Within PET-MAD-S 1.6 (machine-learned potential), Si on the B site in tungsten tetraboride in Immm (+1.5% (001) epitaxial strain, dopant fraction 1/32) is found to have a substitution energy of 1.28 eV.

Mg3Pb2SnSe6(010) surface in C2/m (18.5 Å thin film) was studied in PBE, where its surface energy equals 0.40 J/m².

Within vdW-DF-cx, the (100) surface of perovskite BaZrS3 in Pnma (14.2 Å film) is found to have an electron affinity of 4.85 eV.

Within revPBE, a (111) thin film of FeNi3 (approx. thickness 10 Å, Co instead of the outermost Ni) is found to have a density of states within about 0.2 eV of the Fermi level of 0.907 states/eV per atom and a largest spin moment on one atom of 2.968 μB.

A (0001) thin film of gallia (approx. thickness 9 Å, Al instead of the outermost Ga) was studied in PBE, where its ionization energy equals 6.83 eV.

Within PBE, neutral Hg on the Te site (site 4 of 5) in Hg2Cd4STe5 in P3m1 (36 atoms per supercell) is found to have a mean outward shift of the defect site's first shell of neighbours of 0.114 Å and a largest shift of a host atom of 0.214 Å.

Within PBEsol, ZnMg3O4(11-20) surface in R-3m (6.0 Å thin film) is found to have an ionization energy of 4.81 eV.

Within PBEsol, As on the Si site (next to 4 Co) in NiCo2Si6 in P-3m1 (4.17% As-doped) is found to have a lattice constant a of 3.772 Å, a lattice constant c of 9.261 Å, a mean distance from the doped site to its 4 nearest neighbours of 2.319 Å and a change in volume per atom of 0.679 %.

The (100) surface of stishovite (SiO2) in P42/mnm (6.4 Å film) was studied in PBE, where its electron affinity equals 4.17 eV. When SiO2 (amorphous) is measured, the electron affinity is 0.9 eV (298 K).

PtTiSiGe(100) surface in Pmn21 (7.3 Å thin film) was studied in LDA (remark: doubtful: it includes the strain energy of another functional's geometry), where its surface energy equals 1.82 J/m².

Within PBEsol, a freestanding sheet of W3SeS5 (remark: doubtful) is found to have an ionization energy of 5.76 eV.

Within r2SCAN, In3PAsSb(010) surface in Imm2 (4.4 Å thin film) is found to have a calculated band gap of 1.28 eV.